Calculated properties

Q: What does PBEsol0 give for Li2Cu6ZrTiTe8 (space group F-43m)?
A: The median energy of the optical transitions is 5.646 eV.

Task: estimate the HSE06 hybrid DFT result for ScSbO$_{4}$(001) surface (space group P2$_{1}$/c) (d$_{slab}$ = 5.3 Å).
Answer: surface energy 1.37 J/m2

Q: What does optB88-vdW give for Cl$_{C}$ in rocksalt titanium carbide (space group Fm$\bar{3}$m) (1 of 27 replaced)?
A: The density of states within about 0.4 eV of the Fermi level is 0.203 states/eV per atom.

Task: estimate the r2SCAN+D3(BJ) result for In$_{4}$GaP$_{2}$Sb$_{3}$ (space group C2).
Answer: theoretical band gap 0.00 eV

Q: What does r2SCAN+SOC give for Vac$_{Ta}^{0}$ (next to 8 Ta) in TiTa$_{3}$ (space group P4/mmm) (32-atom simulation cell, Ti-rich chemical potentials) (remark: doubtful: it includes the strain energy of another functional's geometry)?
A: The formation energy is 2.67 eV.

Q: What does HSE06 hybrid DFT give for Cu$_{Zn}$ (site 1 of 2) in Mg$_{2}$CdZn$_{2}$O$_{5}$ (space group Imm2) (1 of 10 replaced)?
A: The substitution energy is 2.29 eV.

Q: What does PET-OMat-S (machine-learned potential) give for BaAu$_{2}$InSn(100) surface (space group I$\bar{4}$m2) (d$_{slab}$ = 6.9 Å)?
A: The surface energy is 0.54 J/m2.

Q: What does DFT (PBEsol) give for Sn substituting for Ga (site 5 of 5) in Ga5AlN3As3 (space group P3m1) (1 in 15)?
A: The substitution energy is 1.71 eV.